Computed values

With HSE06 on r2SCAN geometries, we obtain for an In atom (with a share of the trapped electrons; neighbours O at 2.11, 2.13, 2.23, 2.31 and 2.38 Å; nearest metal Ga at 2.78 Å; 1.95 Å from the defect) at an O vacancy (charge 0; the missing O was bonded to 2 In and 1 Ga; nearest metals Ga at 1.6 Å, In at 2.0 Å, In at 2.6 Å, In at 2.9 Å and In at 3.7 Å) in amorphous indium gallium oxide with an atomic In:Ga ratio of 3:1 (remark: such values missed their lab check, which had only other elements; a learned potential made the glass) a ¹¹⁵In nuclear quadrupole coupling constant (C_Q) of 278 MHz and a quadrupolar asymmetry parameter ηQ of 0.53.